Formula & Symmetry & System & Method & Result \\
\hline
Ni$_{4}$CuSb & No. 12 & 121Sb Mössbauer spectroscopy & r2SCAN & Sb isomer shift relative to InSb 3.16 mm/s; nuclear quadrupole coupling constant of antimony -3.23 mm/s; Sb-site V$_{zz}$ 7.36 ×10²¹ V/m²; EFG asymmetry parameter η at the Sb site 0.45 \\
Ti$_{4}$RhC$_{2}$S & No. 187 & - & r2SCAN & unscreened plasma energy of the conduction electrons 3.15 eV; lowest of the three principal unscreened plasma energies 1.92 eV; lowest plasmon excitation energy 10.17 eV; solar absorptance α$_{s}$ (opaque) 45 %; daylight transmission at 10 nm thickness 24 %; hyperbolic window width 0.00 eV \\